According to r²SCAN+rVV10, stannite-type SnHgCu2Te4 has a Sn 5p orbital occupancy per atom of 2.2, a Te 5s orbital occupancy per atom of 1.8, an occupied Te 5s band center relative to the Fermi level of -11.82 eV, a Te 5p orbital occupancy per atom of 4.6 and an occupied Te 5p band center relative to the Fermi level of -3.26 eV.

According to DFT (r2SCAN), LaY2ScSe4 (P2/m) has a R(450 nm) of 13 %, a R(550 nm) of 40 %, a R(633 nm) of 56 % and a R(650 nm) of 60 %.

At the r²SCAN+rVV10 shifted to the HSE06 gap level, Li3Fr2Br5 (C2/m) shows a 589 nm refractive index for polarization 4° off the c-axis of 1.75, a nb(589 nm) of 1.75 and a 589 nm index of refraction with vibration direction approximately normal to (100) of 1.77.

At the DFT (r2SCAN) level, ordered RuGe0.2Si0.8 (P4/mmm) shows an unscreened Drude plasma energy of 5.61 eV, a smallest eigenvalue of the unscreened plasma frequency tensor of 5.16 eV, a lowest plasmon frequency of 23.72 eV, a percentage of solar radiation absorbed by an opaque slab of 47 %, a fraction of daylight transmitted by a 10-nm-thick film of 33 % and a hyperbolic bandwidth of 0.00 eV.

At the DFT (r2SCAN) level, CrMo2Si6 (C222) shows a hole effective mass along the b axis of 0.45 m_0, an effective mass of holes in the c direction of 0.45 m_0 and a mh* along a of 0.53 m_0.

At the DFT (r2SCAN) level, ordered SrIn0.75Ga0.25 (Pmm2) shows an imaginary part of the dielectric constant due to interband transitions at 3 eV of 6.2 and an imaginary part of the dielectric constant due to interband transitions at 5 eV of 4.6.

At the r²SCAN shifted to the HSE06 gap level, Li6NaSbO6 (R-3m) shows a n∞ of 1.69, an optical permittivity ε_opt of 2.87, a real refractive index (589 nm) of 1.72, a birefringence Δn at long wavelengths of 0.017, a birefringence Δn at 589 nm of 0.018 and an Abbe number (νd) of 44.

According to DFT (r2SCAN), InMgRbP2 (C2/m) has a r2SCAN gap without SOC of 1.45 eV.

At the DFT (r2SCAN) level, Al6InAg2Ca3 (R-3m) shows an electric field gradient (EFG) Vzz at silver nuclei of -4.74 ×10²¹ V/m², a (Vxx − Vyy)/Vzz at the Ag site of 0.00, an electric field gradient (EFG) Vzz at indium nuclei of 2.83 ×10²¹ V/m², a (Vxx − Vyy)/Vzz at the In site of 0.00, an In NQCC (absolute value) of 52.7 MHz and a highest ν_NQR(In) of 8.79 MHz.

At the DFT (r2SCAN) level, Zn5PtY6 (Cmmm) shows a C44 of 44.1 GPa, a C55 of 46.4 GPa and a C66 of 26.2 GPa.

At the DFT (r2SCAN) level, NiCoTiMg (F-43m) shows a plasma frequency of 3.83 eV, a square root of the mean-square Fermi velocity of 4.22 ×10⁵ m/s and an interconnect figure of merit ρλ of 14.8 ×10⁻¹⁶ Ω m².

At the r²SCAN+U shifted to the HSE06 gap level, TiMnGeO6 (P42nm) shows a computed absorption edge offset above Eg of 0.99 eV, an absorption threshold for vertical transitions at α = 10 μm⁻¹ of 3.54 eV, an α_direct at λ = 589 nm of 0.00 per μm and a theoretical maximum power conversion efficiency of a 0.5 μm thick solar cell from direct absorption of 2.7 %.